DFT results

compound  symmetry  case  theory  remark  result
rhombohedral MgV3Fe8  R3m  -  r2SCAN-L  doubtful: it includes the strain energy of another functional's geometry  energy of formation 0.01 eV per atom
rhombohedral CsKInBi  R3m  pressurized to 2 GPa  AK13  -  mean electron mass 0.53 electron masses